* Ag2Al2Te3Se [C2], element: Al: r2SCAN mean screening shift of the Al 2p3/2 core level 0.63 eV